[rev-vdW-DF2] SiF2 on the (111) surface of molybdenum (remark: this method missed its lab check on binding energies): harmonic free energy of adsorption at 10 Pa (200 °C) = -1.70 eV, harmonic free energy of adsorption at 10 Pa (300 °C) = -1.44 eV, harmonic free energy of adsorption at 10 Pa (400 °C) = -1.18 eV
[RPBE] Ru_5 cluster on the clean NiAl(110) surface, unreacted adsorbed state (remark: the same calculation in r2SCAN+rVV10 missed its lab check; its magnetic state differs between methods): energy of the heaped or upright form less the flat-lying form = 0.93 eV
[r2SCAN+rVV10//rev-vdW-DF2] PH2(a) → PH(a) + H(a) on the Ir(111) facet (remark: not checked against measurements): reaction energy (each species adsorbed separately) = -0.75 eV
[transition-state theory on HSE06-D3(BJ)//r2SCAN+rVV10] otherwise H-terminated 4H-SiC(000-1), reaction H(g) + SiH2Cl* → SiH2* + HCl(g) (abstraction by a radical) at a surface C atom, a neighbouring C is H-terminated, 0.98 nm² supercell (remark: r2SCAN+rVV10 missed its lab check on barriers): log10 of the rate of crossing the barrier in s⁻¹ (from the gas at 1 Torr, per free site, 1100 °C) = 3.3, log10 of the rate of crossing the barrier in s⁻¹ (from the gas at 1 Torr, per free site, 1350 °C) = 3.7, log10 of the rate of crossing the barrier in s⁻¹ (from the gas at 1 Torr, per free site, 1600 °C) = 4.0
[HSE06] 2H-WS2 (P6_3/mmc), H_i center, 2H polytype, at the measured lattice, charge -1, Cs symmetry, local vibrational mode: the 2nd highest of 4, a bend or wag of H across its bond to S: harmonic wavenumber = 856 cm-1
[GGA-PBEsol] H-terminated Si(100)-(2×1) (one H per dimer atom), band of the C-C stretch of CH3 bonded to C (mixed with the wag of CH2 bonded to C and Si; one mode per cell) at the reacting site after the step Si-H* + Si(nPr)Cl3 → Si-Si(nPr)Cl2* + HCl, 1.2 nm² per periodic cell (remark: not checked against measurements; the product may have lower forms): infrared intensity (per cell, field normal to the surface) = 0.0 km/mol
[r2SCAN+rVV10] Lu-doped tetragonal (P42/nmc) HfO2 with Lu on 12.5% of cation sites and compensating vacancies on 3.12% of O sites, stress-free, Hf28Lu4O62 SQS supercell, one configuration: mean Bader charge of Lu = 2.23 e, mean Bader charge of Hf = 2.73 e, mean Bader charge of O = -1.38 e
[LDA on r2SCAN geometries] AlN (F-43m), slip by 1/2[110] on (001), between atomic planes 1.09 Å apart (remark: not checked against measurements): unstable stacking fault energy (also relaxed sideways) = 4838 mJ/m²
[r2SCAN ΔSCF on r2SCAN+rVV10 geometries] clean Ru(0001), C atom (bonded to 3 F and C; C-F 1.33 to 1.37 Å, C-C 1.50 Å) of intact adsorbed hexafluoroacetylacetone (enol), adsorption density 0.99 nm⁻² (remark: not checked against measurements): core-level C 1s binding-energy shift (relative to C bonded to 3 F and C in gaseous Hhfac, 1.34, 1.34, 1.34 and 1.52 Å from its heavy neighbours, after adding the adsorbate-free surface's work function) = -2.41 eV, initial-state part of the C 1s shift (relative to C bonded to 3 F and C in gaseous Hhfac, 1.34, 1.34, 1.34 and 1.52 Å from its heavy neighbours, after adding the adsorbate-free surface's work function) = 0.03 eV, final-state (screening) part of the C 1s shift (relative to C bonded to 3 F and C in gaseous Hhfac, 1.34, 1.34, 1.34 and 1.52 Å from its heavy neighbours, after adding the adsorbate-free surface's work function) = -2.44 eV
[GGA-PBEsol] polar Pca2₁ phase of ZrO2 with 3.12 cat.% Sc and F on 1.56% of anion sites, stress-free, Zr31ScO63F SQS supercell, one configuration (remark: not checked against measurements): mean optical permittivity = 5.47
[r2SCAN + Boltzmann transport] Si-terminated IrSi(001) surface, MnP structure type, atomically flat and clean, termination with the outermost layer 0.79 Å above the (Si) layer beneath it, primitive surface unit cell (remark: this method missed its lab check on pure metals): diffuseness 1 - p of electron scattering (share of drift momentum lost, 0 if specular) = 0.528, added resistivity times thickness per surface of a thick film (averaged over current directions) = 46.15 μΩ cm nm, added resistivity times thickness per surface of a thick film (current along [010]) = 0.42 μΩ cm nm, added resistivity times thickness per surface of a thick film (current along [100]) = 92.01 μΩ cm nm, diffuseness 1 - p of electron scattering (share of drift momentum lost, 0 if specular) (before relaxation) = 0.559, added resistivity times thickness per surface of a thick film (if it were fully diffuse) = 87.47 μΩ cm nm
[r2SCAN on r2SCAN+rVV10 geometries] densified a-SiO2, one He atom, at the bottleneck of one simulation cell, within a ring of 8 Si and 8 O, centered 1.93 Å from the nearest atom of the unperturbed glass, shortest contact He···O 2.23 Å (remark: not checked against measurements; the glass is a bond-switching model): barrier to permeation (highest point of the easiest path through the glass, relative to the free gas) = 0.52 eV, barrier to diffusion (highest point of the easiest path through the glass, relative to the lowest site) = 0.50 eV
[r2SCAN+rVV10] La-doped tetragonal (P42/nmc) Hf0.5Zr0.5O2 with La on 6.25% of cation sites and compensating vacancies on 1.56% of O sites, film constrained in plane to the (111) net of the polar phase, biaxially strained by +3%, own lowest-energy orientation, alloy modeled by one Hf15Zr15La2O63 SQS (remark: the tetragonal cell is distorted, and is tetragonal only on average): volume per cation site = 34.96 Å³, mean in-plane stress (positive if tensile) = 6.2 GPa
[r2SCAN+rVV10] zinc blende AlN doped with 4.17% Y on the cation sites, stress-free, Al46Y2N48 SQS supercell, one configuration: effective coordination number of Al = 4.0, mean bond length of Al = 1.896 Å, effective coordination number of Y = 4.0, mean bond length of Y = 2.173 Å, effective coordination number of N = 3.9, mean bond length of N = 1.899 Å
[ωB97M-V//r2SCAN+rVV10 with a CCSD(T) cluster correction] otherwise chlorine-terminated Si(001) 2x1 surface, reaction C2H4(g) → C2H4* (addition to dangling bonds; one C atom bonds to each site) at the two atoms of one dimer (bare Ge and bare Ge), in-plane supercell area 2.36 nm² (remark: not checked against measurements): adsorption energy before reaction (negative if bound) = -0.97 eV, reaction energy (from the separated reactants to the product) = -1.75 eV
[scalar-relativistic ωB97M-V] Sc + Os system (two neutral atoms in free space), lowest-energy electronic solution found, vs. two non-interacting atoms (remark: not checked against measurements; lacks spin-orbit coupling, which matters here): interaction energy (1.6 Å apart) = 1.844 eV, interaction energy (1.8 Å apart) = -1.440 eV, interaction energy (2 Å apart) = -2.532 eV
[r2SCAN on HSE06 geometries] baddeleyite (ZrO2), As_O center, charge 0, spin 1/2, on the O site with 3 Zr at a mean 2.09 Å, about C1 symmetry, nucleus: Zr with 6 O at 2.07 to 2.29 Å and 1 As at 2.53 Å, 2.53 Å from the atom with the most spin (remark: this charge is never the stable one): quadrupole coupling eQVzz/h of ⁹¹Zr = 33.8 MHz, net spin on the atom (in its Voronoi cell) = 0.077 electrons
[r2SCAN-D4//ωB97X-D3(BJ)] gaseous Ni(C2Me2)(CO)2, name: (2-butyne)dicarbonylnickel (remark: not checked against measurements; more diffuse functions might bind the anion more; the ion is at best metastable): adiabatic electron affinity = 0.27 eV, anion vertical detachment energy = 0.33 eV
[CCSD(T)//PBE0-D3(BJ)] the gas-phase reaction Zr(MeCp)(NMe2)3 → Zr(MeCp)H(NMe2)2 + MeN=CH2 (remark: not checked against measurements): reaction enthalpy at 298 K = 176.8 kJ/mol
[PBE0-D3(BJ)//ωB97X-D3(BJ)] gaseous Nb(SH)3, name: tris(sulfanyl)niobium (remark: not checked against measurements; the neutral has a lower form): vertical ionization energy = 7.81 eV, adiabatic ionization energy = 7.37 eV, vertical electron affinity = 1.30 eV, adiabatic electron affinity (the anion is rearranged) = 3.02 eV
[HSE06 on r2SCAN geometries] amorphous In-Zn oxide (In:Zn = 1:3), In atom (bonded to 5 O at 2.10 to 2.18 Å), defect-free, quenched sample 3 (remark: such values missed their lab check, which had only other elements; a learned potential made the glass): quadrupole coupling C_Q of ¹¹⁵In = 219 MHz
[r2SCAN with semicore states] amorphous indium gallium oxide with an atomic In:Ga ratio of 2:1, 108 O atoms, defect-free quenched configuration #2 (remark: such values missed their lab check; a learned potential made the glass): mean size of the quadrupole coupling C_Q of ¹⁷O (over all) = 3.39 MHz, mean size of the quadrupole coupling C_Q of ¹⁷O (over the 45 bonded to 3 metals) = 4.65 MHz, mean size of the quadrupole coupling C_Q of ¹⁷O (over the 61 bonded to 4 metals) = 2.52 MHz
[PBEsol ΔSCF on r2SCAN+rVV10 geometries] gaseous tetrakis(dimethylamido)hafnium (Hf(NMe2)4), C atom (bonded to 3 H and N; one of 8 alike), isolated molecule (remark: its lab check passed, but lacked some of these elements): core-level C 1s binding energy (from the vacuum level, calibrated to one measured line) = 290.83 eV, core-level C 1s binding-energy shift (relative to C bonded to 4 H in gaseous CH4) = -0.01 eV
[r²SCAN] amorphous InGaZnO4 quenched at 3 K/ps, Zn atom (bonded to 4 O; 2.84 Å from the defect) at an O vacancy holding two H (charge 0; as two H on metals; the missing O was bonded to 1 In, 1 Ga and 1 Zn; nearest metals Zn at 2.1 Å, In at 2.1 Å, Zn at 2.7 Å, Ga at 3.0 Å and Ga at 3.1 Å) (remark: not checked against measurements; a learned potential made the glass; with the core hole its sign may differ): initial-state Zn 1s binding-energy shift (relative to its element's mean in the defect-free film) = -0.03 eV, initial-state Zn 1s binding-energy shift (relative to the same atom without the defect) = -0.18 eV